Compound; Space group; Theory; Remark; Enthalpy of formation [eV/atom]; lab value
SrGaH5; F-43m; PET-OMAD-S+D3(BJ) (machine-learned potential); -; -0.3; -
Ag2AuCu; P4/mmm; MACE-MPA-0 (machine-learned potential); -; 0.0; -
H2InIBr4; P1; MACE-MPA-0+D3(BJ) (machine-learned potential); -; -0.7; -
LaY2Ga; P4/mmm; DFT-r2SCAN; -; -0.3; -
Ga7P2Bi4Sb; R3m; SG4; doubtful: it includes the strain energy of another functional's geometry; 0.0; -
NaZnP; P63/mmc; DFT-r2SCAN; -; -0.6; -
Ga2S5; C2/m; SevenNet-0+D3(BJ) (machine-learned potential); -; -0.4; -
Hf3N4; Pnma; DFT-PBEsol; -; -1.7; -
YScIn6; P4/mmm; revTPSS; -; -0.4; -
LuInOSe2; P4/nmm; DFT-HSE06; -; -1.8; -
RbLiTeI6; P312; DFT-r2SCAN; -; -0.9; -
ZrSiC2; R3m; SevenNet-0 (machine-learned potential); -; -0.1; -
Sr2ScTaO6; P4/mmm; DFT-PBEsol; -; -3.3; -
Nb5VCN5; P3m1; PET-OMat-S (machine-learned potential); -; -1.0; -
BaSrRh2Co2As4; C222; DFT-HSE06; -; -0.7; -
Ru2Si; P-62m; DFT-r2SCAN; -; -0.3; -
Pt5Ag; P4/mmm; RPA@r2SCAN; -; 0.0; -
SrCaBiSbO6; R3; DFT-r2SCAN; -; -2.2; -
Ta3MoW4; P4/mmm; PET-OMAD-S (machine-learned potential); -; -0.1; -
In3Ga3S3Te2Se; P31m; DFT-r2SCAN; doubtful: it includes the strain energy of another functional's geometry; -0.5; -
Nb4Ru; Fmmm; PET-OMat-S (machine-learned potential); -; 0.0; -
Y2AgGa; Amm2; MS-PBEl; -; -0.5; -
InGa2Al2N5; R3m; DFT-HSE06; -; -0.7; -
AgInSn; Amm2; r2SCAN+SOC; -; 0.1; -
Ta2SiP; P4mm; rVV10; -; -0.4; -
Y2Pt2Ni; Immm; BEEF-vdW; -; -0.9; -
V3Mo3Sn2; R32; DFT (LDA); -; -0.1; -
Ti2SiN; R-3m; PET-OMAD-S (machine-learned potential); -; -1.3; -
davemaoite (CaSiO3); Pm-3m; RPA@r2SCAN; -; -3.1; CaSiO3 (phase not stated): formation enthalpy = -378.6 kcal/mol (298 K)
HfMoS4; Pm; HSE06+D3(BJ); -; -1.2; -
Ti2AgCu; P4mm; DFT-r2SCAN; -; -0.1; -
Ru3Sb; P63/mmc; DFT-HSE06; doubtful: it includes the strain energy of another functional's geometry; 0.2; -